{"formula": "aqueous species Al(C2O4)(H2O)4⁺", "case": "octahedral, singlet, ligand bound by 2 carboxyl O; ligand, in any protonation state: oxalate", "xc": "ωB97M-V/SMD//B3LYP-D4 with no outer waters", "lowest Wiberg bond order from Al to the ligand's carboxyl O": 0.41, "highest Wiberg bond order from Al to the ligand's carboxyl O": 0.42, "lowest Wiberg bond order from Al to water": 0.35, "highest Wiberg bond order from Al to water": 0.37}
{"formula": "[Al(C2O4)2(H2O)2]- in aqueous media", "case": "octahedral, singlet, ligand bound by 4 carboxyl O; ligand, in any protonation state: oxalate", "xc": "ωB97M-V/SMD//B3LYP-D4 with no outer waters", "lowest Wiberg bond order from Al to the ligand's carboxyl O": 0.39, "highest Wiberg bond order from Al to the ligand's carboxyl O": 0.41, "Wiberg bond order from Al to water": 0.33}